Calculated properties

We ran DFT-r2SCAN on VNiP (vanadium nickel phosphide) [P-62m] and found that its states at the Fermi level is 0.73 per eV per atom. We ran DFT-r2SCAN on intermetallic La2Mg6Ag3 [P-62m] and found that its states at the Fermi level is 0.84 per eV per atom.